Simulation summary

[HSEsol] KGd3O2NI3 (Fmmm, orthorhombic): largest atom-resolved magnetic moment = 6.85 μ_B, J_s = 0.00 T, E(lowest non-FM order) − E(FM) = -4 meV per magnetic atom
[DFT (r2SCAN)] Mn2Au2OS3 (P3m1) (remark: the magnetic order is undecided): largest atom-resolved magnetic moment = 3.73 μ_B, J_s = 0.00 T, Fermi-level spin polarization magnitude = 0.00 %, E(lowest non-FM order) − E(FM) = -2 meV per magnetic atom
[DFT (r2SCAN)] SmTcGe (P4/nmm, tetragonal) (remark: 4f moments left out): largest atom-resolved magnetic moment = 0.63 μ_B, J_s = 0.06 T, Fermi-level spin polarization magnitude = 31 %, E(lowest non-FM order) − E(FM) = 13 meV per magnetic atom
[r2SCAN+rVV10] Ba4Te3 (R-3m, rhombohedral): largest atom-resolved magnetic moment = 0.05 μ_B, J_s = 0.00 T, Fermi-level spin polarization magnitude = 0.00 %, E(lowest non-FM order) − E(FM) = -56 meV per magnetic atom
[r2SCAN+U] BaCuSi2O6 (I4/mmm): largest atom-resolved magnetic moment = 0.70 μ_B, J_s = 0.00 T, E(lowest non-FM order) − E(FM) = -5 meV per magnetic atom
[DFT (r2SCAN)] Y4CoIr3Al4 (Pm, monoclinic): largest atom-resolved magnetic moment = 1.00 μ_B, J_s = 0.00 T, Fermi-level spin polarization magnitude = 0.00 %, E(lowest non-FM order) − E(FM) = -38 meV per magnetic atom
[r2SCAN+rVV10] KZr4In3 (P-4m2, tetragonal) (remark: the magnetic order is undecided): largest atom-resolved magnetic moment = 0.03 μ_B, J_s = 0.02 T, Fermi-level spin polarization magnitude = 5 %
[DFT (r2SCAN)] CeCu4Ag (F-43m) (remark: the magnetic order is undecided): largest atom-resolved magnetic moment = 0.76 μ_B, J_s = 0.10 T, Fermi-level spin polarization magnitude = 36 %, E(lowest non-FM order) − E(FM) = 3 meV per magnetic atom
[DFT (r2SCAN)] Co7Ga (Fm-3m, cubic): largest atom-resolved magnetic moment = 1.95 μ_B, J_s = 1.56 T, Fermi-level spin polarization magnitude = 69 %, E(lowest non-FM order) − E(FM) = 123 meV per magnetic atom
[hybrid DFT (HSE06)] La24V7O45(BO3) (P1, triclinic) (remark: the magnetic order is undecided): largest atom-resolved magnetic moment = 1.44 μ_B, J_s = 0.13 T, E(lowest non-FM order) − E(FM) = 0.0 meV per magnetic atom
[DFT (r2SCAN)] FeTiN2 (R-3m, rhombohedral): largest atom-resolved magnetic moment = 3.50 μ_B, J_s = 0.00 T, Fermi-level spin polarization magnitude = 0.00 %, E(lowest non-FM order) − E(FM) = -37 meV per magnetic atom
[DFT (r2SCAN)] Ni3PdSe2 (Pmma, orthorhombic) (remark: the magnetic order is undecided): largest atom-resolved magnetic moment = 0.56 μ_B, J_s = 0.00 T, Fermi-level spin polarization magnitude = 0.00 %, E(lowest non-FM order) − E(FM) = -4 meV per magnetic atom